DFT results

Q: What does r2SCAN+rVV10 give for a freestanding (111)-oriented HfO$_2$ thin film 5 cation layers thick, cut from the ferroelectric orthorhombic Pca2_1 phase (polar axis c, at +3% biaxial strain, bare) (remark: not checked against measurements)?
A: The average bond length d$_{avg}$ of O coordinated to 2 metal atoms at the surface with negative polarization charge is 2.01 angstrom, the mean Bader charge q$_B$ of oxygen with 2 cation neighbours at the negatively polarised face is -1.27 e, the average bond length d$_{avg}$ of O coordinated to 3 metal atoms at the surface with negative polarization charge is 2.17 angstrom, the mean Bader charge q$_B$ of oxygen with 3 cation neighbours at the negatively polarised face is -1.34 e, the average bond length d$_{avg}$ of O coordinated to 4 metal atoms at the surface with negative polarization charge is 2.24 angstrom and the mean Bader charge q$_B$ of oxygen with 4 cation neighbours at the negatively polarised face is -1.34 e.